Calculated properties

H<sub>2</sub>O<sub>2</sub>* → OOH* + H* on Rh(111) precovered with 9.9 CO/nm², surface cell area 1.01 nm² | harmonic transition-state theory on rev-vdW-DF2 (remark: this method missed its lab check on clean surfaces' barriers) | log10 of the forward rate constant in s⁻¹ at 200 °C 3.9 | log10 of the forward rate constant in s⁻¹ at 300 °C 5.4 | log10 of the forward rate constant in s⁻¹ at 400 °C 6.5 | log10 γ (reaction probability per gas-phase collision with the surface, no blocking by the layer, 300 °C) -5.9
BH* → B* + H* on Ir(100) | harmonic transition-state theory on r2SCAN+rVV10//rev-vdW-DF2 (remark: the same calculation in rev-vdW-DF2 missed its lab check on barriers; the saddle is mainly another motion than the bond's breaking) | log10 of the forward rate constant in s⁻¹ at 200 °C 11.0 | log10 of the forward rate constant in s⁻¹ at 300 °C 11.4 | log10 of the forward rate constant in s⁻¹ at 400 °C 11.7 | 300 °C reverse rate constant per site at unit coverages, log10(k/s⁻¹) 6.0
reaction Ru(CH2C(CH)CH2)(CO)3* → Ru(CO)3* + CH2C(CH)CH2* on Ru(0001) precovered with 12.6 O per nm², surface cell area 1.59 nm² | harmonic transition-state theory on rev-vdW-DF2 (remark: this method missed its lab check on clean surfaces' barriers; the barrier may be too high, as the path starts above the reactants' lowest state) | log10 of the forward rate constant in s⁻¹ at 200 °C 0.2 | log10 of the forward rate constant in s⁻¹ at 300 °C 2.4 | log10 of the forward rate constant in s⁻¹ at 400 °C 3.9 | 300 °C reverse rate constant per site at unit coverages, log10(k/s⁻¹) -4.0
the reaction MoO2Br2* → MoOBr2* + O* on Mo(321) precovered with 12.6 NH per nm², 1.11 nm² cell | harmonic transition-state theory on rev-vdW-DF2 (remark: this method missed its lab check on clean surfaces' barriers; it may split as it lands; a ligand has nearly left the adsorbed molecule; the barrier may be far too high, as the top wasn't joined to the reactant; no saddle, as the path falls straight to the products; may be too fast, as any rise to the separated fragments isn't counted) | log10 of the forward rate constant in s⁻¹ at 200 °C 4.6 | log10 of the forward rate constant in s⁻¹ at 300 °C 5.9 | log10 of the forward rate constant in s⁻¹ at 400 °C 6.9